{"formula": "hexagonal lead sulfide (PbS)", "sg": "P63/mmc", "case": "(11-20) slab, 10.2 Å film", "xc": "DFT-PBEsol", "work function [eV]": 4.3, "measured": "PbS (Fm-3m): work function 4.8 eV"}
{"formula": "cubic cobalt gallium germanide (CoGaGe)", "sg": "F-43m", "case": "(110) slab, 5.9 Å film", "xc": "DFT-r2SCAN", "mean distance to the nearest neighbour [Å]": 2.384, "distance between the film's outermost nuclei [Å]": 3.906, "shortest distance between two atoms [Å]": 2.362}
{"formula": "PdCoO2 delafossite", "case": "substitutional calcium on the palladium site, 1 in 7", "xc": "LDA+U", "density of states within about 0.4 eV of the Fermi level [states/eV per atom]": 0.193}
{"formula": "tetragonal NbW2Ge2Si4", "sg": "I4mm", "case": "(110) slab, 9.2 Å film", "xc": "DFT-HSE06", "work function [eV]": 4.2}
{"formula": "tetragonal barium gallium germanide (BaGa2Ge2)", "sg": "I4/mmm", "case": "(100) slab, 17.8 Å film", "xc": "DFT-HSE06", "calculated band gap [eV]": 0.0}
{"formula": "Pb7S3Se3Te", "sg": "Cm", "case": "Sn substituting for Pb (site 2 of 7), 1 in 21", "xc": "DFT-PBEsol", "substitution energy [eV]": 0.2}
{"formula": "hexagonal cesium rubidium sodium arsenide (CsRbNaAs)", "sg": "P63mc", "xc": "DFT-PBEsol", "remark": "doubtful: the gap is so narrow that the bands may be inverted", "hole mass (harmonic mean over directions) [m_e]": 2.825}
{"formula": "tetragonal Nb-In compound Nb3In", "sg": "P4/mmm", "case": "substitutional gallium on the indium site, 1 in 8", "xc": "DFT-HSE06", "density of states within about 0.4 eV of the Fermi level [states/eV per atom]": 0.469}
{"formula": "orthorhombic calcium nickel oxide (CaNi2O5)", "sg": "Pmmn", "case": "(100) slab, 5.4 Å film", "xc": "r2SCAN+rVV10", "largest spin moment on one atom [μB]": 0.735}
{"formula": "Ga3TeSeS", "case": "substitutional aluminum on the gallium site (next to 1 Ga, 1 S and 2 Te) in a sheet, 16.7% Al", "xc": "DFT (LDA)", "remark": "doubtful", "ionization potential [eV]": 5.5}
{"formula": "orthorhombic perovskite strontium zirconate", "sg": "Pnma", "xc": "DFT-HSE06", "median energy of the optical transitions [eV]": 10.15}
{"formula": "triclinic radium bromide (RaBr4)", "sg": "P-1", "xc": "DFT-r2SCAN", "volume [Å³/atom]": 36}